[r²SCAN] FeGa2Al6 (P-62m), spins parallel: net moment = 0.07 μB/atom
[WC] Hf-Mn-Ir-Rh compound HfMnIrRh (F-43m): net moment = 1.19 μB/atom
[rVV10] TaMnSe5 (tantalum manganese selenide) (P2_1/m), +1.5% uniaxial deformation along [010] (remark: not the ground state): net moment = 0.52 μB/atom
[PBEsol+U] Ba2FePbO6 (barium iron lead oxide) (Fm-3m), under 3 GPa pressure (remark: not the ground state): net moment = 0.40 μB/atom
[GGA-PBEsol] Co-Ni-Au-In compound CoNi2AuIn2 (P-4m2) (remark: not the ground state): net moment = 0.23 μB/atom
[vdW-DF-cx] MoAlOF2 (P4/mmm), in the MoInOF2 lattice (remark: doubtful): net moment = 0.00 μB/atom
[r²SCAN] LaCmBr3Cl3 (P-6), -3% uniaxial deformation along [11-20]: net moment = 0.88 μB/atom
[HSE] CsKMoOF5 (Imm2), +2% equibiaxial strain in (010), other strain components zero: net moment = 0.11 μB/atom
[LC-ωPBE] stannite-type CuMn2InSe4, +0.5% uniaxial deformation along [110]: net moment = 0.00 μB/atom
[GGA-PBEsol] Ti-Cu-Al compound Ti5Cu4Al (P4/mmm), in the Ti5Ru4Al lattice: net moment = 0.26 μB/atom
[GGA-PBEsol] FeNi9Cu2 (P4/mmm): net moment = 0.63 μB/atom
[GGA-PBEsol] NiFe3O6 (nickel iron oxide) (Cmmm), -3% uniaxial deformation along [001]: net moment = 0.26 μB/atom
[BEEF-vdW] MnFe5CoGe (manganese iron cobalt germanide) (P2/m): net moment = 1.94 μB/atom
[MS2] Fe-Pt compound Fe2Pt7 (P-31m), uniaxially strained by +1.5% along [0001], zero transverse strain: net moment = 0.97 μB/atom
[r²SCAN] Mn4FeRu3Ni4In4 (P-43m): net moment = 1.23 μB/atom
[r2SCAN-L] CuIn2PtO6 (copper indium platinum oxide) (R3), in the CuBi2PtO6 lattice: net moment = 0.10 μB/atom
[rVV10] MoVS2Se2 (P-6m2): net moment = 0.13 μB/atom
[r²SCAN] MnNiGa4 (P4/mmm), on the lattice of MnNiSi4: net moment = 0.36 μB/atom
[r²SCAN] Mn-Co-Zn compound MnCoZn4 (Immm): net moment = 0.84 μB/atom
[GGA-PBEsol] ε-Fe, 120° spin spiral: net moment = 0.00 μB/atom; vs observed: Fe (bcc, Im-3m): saturation moment per atom = 2.219 μB
[LDA] B2 FeRh: net moment = 2.00 μB/atom; vs observed: saturation moment per atom = 1.85 μB (CsCl-type, polycrystal, 52.0 at.% Rh; high-temperature ferromagnetic phase, extrapolated to 0 K, magnetization)
[HSE] Fe-Pd-Ni compound FePd4Ni4 (C2/m), -1% biaxial strain parallel to (100): net moment = 0.92 μB/atom
[AM05] AgNiO2 (silver nickel oxide) (C2/c): net moment = 0.19 μB/atom
[GGA-PBEsol] Y-Co-Sn compound Y3Co3Sn (Cmcm) (remark: doubtful: two programs disagree under PBEsol): net moment = 0.17 μB/atom
[HSE] Mo-Ru-Co compound Mo2Ru7Co3 (Pm) (remark: doubtful: the cells may be in different spin or electronic states, so their differences needn't come from the stated change): net moment = 0.42 μB/atom
[WC] Hf-Mn-Pt-Rh compound HfMnPtRh (F-43m): net moment = 1.12 μB/atom
[r²SCAN] CoZr4N5 (cobalt zirconium nitride) (I4/m), FM state: net moment = 0.24 μB/atom
[AK13] CuGe2O5 (P-1), on the lattice of CdGe2O5: net moment = 0.12 μB/atom
[GGA-PBEsol] LiLa2FeO6 (lithium lanthanum iron oxide) (R-3), -3% biaxial strain parallel to (11-20) (remark: not the ground state): net moment = 0.30 μB/atom
[GGA-PBEsol] Cr-Au compound CrAu2 (I4/mmm), +1.2% uniaxial deformation along [001]: net moment = 0.00 μB/atom
[HSE] EuMg5 (P6/mmm): net moment = 1.21 μB/atom
[PBEsol+SOC] CrAlF6 (chromium aluminum fluoride) (R-3): net moment = 0.38 μB/atom